Computed values

## HgScAu2Si2 (space group P-6m2)
hybrid DFT (HSE06) results
DOS near E_F (about ±0.2 eV): 0.260 states/eV per atom

## trigonal B₄N₃As (space group P3m1)
DFT (r2SCAN) results
DOS near E_F (about ±0.2 eV): 0.162 states/eV per atom